Crystal; Symmetry; Case; Functional; HSE06+G0W0 band gap [eV]; Minimum spin-conserving direct band gap (HSE06+G0W0) [eV]; Energy separation between spin-up and spin-down conduction band minima from one-shot GW on HSE06 [eV]; Exchange splitting of the valence band maximum from G0W0 on top of HSE06 [eV]; experimental value
Fe2GeO4; Fd-3m; start: HSE06; G0W0 from HSE06; 2.55; 2.57; 0.00; 0.00; optical gap = 2.3 eV (spinel, single crystal, approximate, optical absorption edge)
wolframite-type MnWO4; -; start: HSE06; G0W0 from HSE06; 3.87; 3.97; 0.00; 0.00; -